| compound | symmetry | functional | maximum electron drift velocity (T = 600 K) [10⁷ cm/s] | field required for 90% of maximum electron velocity at 600 K [kV/cm] | electron mobility parallel to the electric field at 600 K (Monte Carlo) [cm²/Vs] | mean electron energy ⟨E⟩ (F = 100 kV/cm, T = 600 K) [eV] | average electron velocity over the first 50 nm at 100 kV/cm and 600 K [10⁷ cm/s] | v_drift (electrons, F = 100 kV/cm, T = 600 K) [10⁷ cm/s] |
|---|---|---|---|---|---|---|---|---|
| BaCa₂P₂ | P3̄m1, no. 164 | ensemble Monte Carlo (on r2SCAN's valleys corrected by HSE06) | 0.619 | 260 | 26 | 0.098 | 0.24 | 0.25 |